{"compound": "BaDy2S4", "space_group": "Pnma", "method": "DFT-HSE06", "remark": "without LO-TO splitting", "highest zone-center phonon [cm-1]": 327}
{"compound": "Bi2TiO5", "space_group": "Cmc21", "method": "HSEsol", "remark": "without LO-TO splitting", "highest zone-center phonon [cm-1]": 902}
{"compound": "trigonal barium strontium oxide BaSr2O3", "space_group": "No. 164", "method": "r²SCANh", "remark": "without LO-TO splitting", "highest zone-center phonon [cm-1]": 439}
{"compound": "tetragonal Zr3GeO8", "space_group": "No. 121", "method": "r²SCANh", "remark": "without LO-TO splitting", "highest zone-center phonon [cm-1]": 780}
{"compound": "Na2HgGeO4", "space_group": "I-4", "method": "DFT-r2SCAN", "remark": "without LO-TO splitting", "highest zone-center phonon [cm-1]": 731}
{"compound": "sulvanite-type Cu3TaSe4", "space_group": "No. 215", "method": "HSEsol", "remark": "without LO-TO splitting", "highest zone-center phonon [cm-1]": 290}
{"compound": "tetragonal CaGeTe2", "space_group": "No. 123", "method": "DFT-HSE06", "remark": "without LO-TO splitting", "highest zone-center phonon [cm-1]": 199}
{"compound": "orthorhombic barium oxide BaO3", "space_group": "No. 41", "method": "PBE0", "remark": "without LO-TO splitting", "highest zone-center phonon [cm-1]": 966}
{"compound": "cubic calcium tin oxide Ca6SnO8", "space_group": "No. 225", "method": "r²SCANh", "remark": "without LO-TO splitting", "highest zone-center phonon [cm-1]": 558}
{"compound": "monoclinic magnesium mercury telluride Mg2HgTe3", "space_group": "No. 9", "method": "r²SCAN+rVV10", "remark": "without LO-TO splitting", "highest zone-center phonon [cm-1]": 268}
{"compound": "ν-DyBO3", "space_group": "No. 2", "method": "DFT-r2SCAN", "remark": "without LO-TO splitting", "highest zone-center phonon [cm-1]": 1367}
{"compound": "zircon-type TbCrO4", "method": "DFT-HSE06", "remark": "without LO-TO splitting", "highest zone-center phonon [cm-1]": 924}